Simulation summary

1. trigonal Nb$_3$V$_2$C$_2$N$_3$ (space group P3m1, #156), Zr$_\text{Nb}$ defect (site 1 of 3), substitution level 1/12: BEEF-vdW (remark: doubtful: it includes the strain energy of another functional's geometry) substitution energy 0.48 eV
2. monoclinic lanthanum indium germanide La$_4$InGe (space group P2$_1$/m, #11), K$_\text{La}$ defect (next to 2 Ge and 1 In), substitution level 1/16: PET-OMat-S (machine-learned potential) substitution energy 1.40 eV
3. monoclinic intermetallic Hf$_6$CuZn$_5$ (space group C2/m, #12), Ga$_\text{Zn}$ defect (site 1 of 3), substitution level 1/10: HSE06 substitution energy -0.74 eV
4. monoclinic calcium cadmium iodide CaCdI$_4$ (space group C2/m, #12), Se$_\text{I}$ defect (next to 1 Ca and 2 Cd), substitution level 1/24: r2SCAN+D3(BJ) substitution energy 1.99 eV
5. hexagonal intermetallic WAl$_5$ (space group P6$_3$22, #182), Hf$_\text{W}$ defect, substitution level 1/6: HSE06 substitution energy 0.07 eV
6. Rh4NiZnIn2 (space group P4/mmm), gold dopant on a zinc site, 1 in 4: PBEsol substitution energy 1.24 eV
7. monoclinic barium silver bismuth sulfide Ba$_2$Ag$_5$BiS$_6$ (space group C2/m, #12), Se$_\text{S}$ defect (next to 1 Ag, 3 Ba and 2 Bi), substitution level 1/18: r2SCAN+SOC (remark: doubtful: it includes the strain energy of another functional's geometry) substitution energy 0.12 eV
8. cubic titanium gold carbide Ti$_3$AuC (space group Pm$\bar{3}$m, #221), Si$_\text{C}$ defect, substitution level 1/8: r2SCAN+rVV10 substitution energy 4.92 eV
9. monoclinic MnIn$_2$S$_2$Se$_2$ (space group Cm, #8), Fe$_\text{Mn}$ defect, substitution level 1/4: r2SCAN (remark: doubtful: it includes the strain energy of another functional's geometry) substitution energy 1.25 eV
10. ScRh2NiB (space group P4/mmm), Ru substituting for Rh, 1 in 12: PBEsol substitution energy 0.83 eV
11. D019 Ti$_3$In, Pb$_\text{In}$ defect, substitution level 1/6: r2SCAN+SOC substitution energy 0.20 eV
12. monoclinic SrHOBr (space group C2/m, #12), N$_\text{O}$ defect, substitution level 1/8: SevenNet-0 (machine-learned potential) substitution energy 4.91 eV
13. cubic spinel zinc gallium oxide, As$_\text{Ga}$ defect, substitution level 1/8: GAM (remark: doubtful: it includes the strain energy of another functional's geometry) substitution energy 3.21 eV
14. trigonal Zr$_3$Se$_2$Te$_4$ (space group P$\bar{3}$m1, #164), Cl$_\text{Se}$ defect, substitution level 1/8: HSE06+D3(BJ) substitution energy -0.12 eV
15. rhombohedral trithorium tetranitride (Th$_3$N$_4$) (space group R$\bar{3}$m, #166), La$_\text{Th}$ defect (4-fold site), substitution level 1/21: r2SCAN+SOC (remark: doubtful: it includes the strain energy of another functional's geometry) substitution energy 1.88 eV
16. Mn5Si3-type pentatitanium trisilicide, Cd$_\text{Ti}$ defect (15-fold site), substitution level 1/20: BLYP (remark: doubtful: it includes the strain energy of another functional's geometry) substitution energy 1.88 eV
17. Rb2HgSnTe4 (space group I-42m), cesium dopant on a rubidium site, 1 in 8: HSE06 substitution energy -0.04 eV
18. willemite (zinc orthosilicate), Ga$_\text{Zn}$ defect (site 2 of 2), substitution level 1/12: SevenNet-0 (machine-learned potential) substitution energy 0.12 eV
19. rhombohedral intermetallic Pt$_2$AgSn$_4$ (space group R$\bar{3}$m, #166), Ga$_\text{Sn}$ defect (4-fold site), substitution level 1/16: r2SCAN substitution energy -0.26 eV
20. B2 RhAl (space group Pm-3m), Zn substituting for Rh, 1 in 32: PET-OMAD-S (machine-learned potential) substitution energy 2.28 eV
21. tetragonal Ni$_5$GeSi (space group P4/mmm, #123), Zn$_\text{Ge}$ defect, substitution level 1/4: LDA (remark: doubtful: it includes the strain energy of another functional's geometry) substitution energy 0.73 eV
22. orthorhombic scandium indium sulfide ScIn$_2$S$_4$ (space group Imma, #74), Al$_\text{In}$ defect (4-fold site), substitution level 1/8: BEEF-vdW (remark: doubtful: it includes the strain energy of another functional's geometry) substitution energy -1.22 eV
23. orthorhombic Ba$_3$Ge$_2$Si$_2$ (space group Immm, #71), Al$_\text{Si}$ defect, substitution level 1/10: PET-OMAD-S (machine-learned potential) substitution energy 0.08 eV
24. monoclinic titanium trisulphide (TiS$_3$) (space group P2$_1$/m, #11), Zr$_\text{Ti}$ defect, substitution level 1/8: r2SCAN+D3(BJ) substitution energy -1.00 eV
25. trigonal cesium gold sulfide CsAu$_3$S$_2$ (space group P$\bar{3}$m1, #164), Cl$_\text{S}$ defect, substitution level 1/12: r2SCAN+D3(BJ)-ATM substitution energy 0.76 eV
26. tetragonal intermetallic MgZn$_2$Al$_2$ (space group I4/mmm, #139), Ag$_\text{Zn}$ defect, substitution level 1/10: HSE06 substitution energy 0.03 eV
27. Sr6TaO8 (space group Fm-3m), Na substituting for Sr, 1 in 12: HSE06 substitution energy -0.10 eV
28. Sc3Cu3SiGe2 (space group P31m), Zn substituting for Cu, 1 in 9: PBEsol substitution energy 0.23 eV
29. M-fergusonite lutetium orthoniobate, Er$_\text{Lu}$ defect, substitution level 1/4: MS-B86bl (remark: doubtful: it includes the strain energy of another functional's geometry) substitution energy -0.23 eV
30. Ta5NbRh2 (space group P-4m2), W substituting for Nb, 1 in 4: optB88-vdW (remark: doubtful: it includes the strain energy of another functional's geometry) substitution energy 0.40 eV
31. Al4PAs3 (space group Pmn21), Ti substituting for Al (site 3 of 4), 1 in 16: r2SCAN substitution energy 0.78 eV
32. CsCl-type PdIn, Ta$_\text{In}$ defect, substitution level 1/16: HSE06 substitution energy 1.59 eV